[r2SCAN] intermetallic HfNiZnAl [F4̄3m]: ε″ (interband, 3 eV) = 15, ε″ (interband, 5 eV) = 11
[r2SCAN] Pd15Cu4Ag [P4/mmm]: per-atom electron population of the occupied Pd(4d) states = 9.3, DOS-weighted average of E − EF over occupied Pd 4d states = -2.59 eV, per-atom electron population of the occupied Cu(3d) states = 9.8, DOS-weighted average of E − EF over occupied Cu 3d states = -2.03 eV, per-atom electron population of the occupied Ag(4d) states = 9.8, DOS-weighted average of E − EF over occupied Ag 4d states = -4.33 eV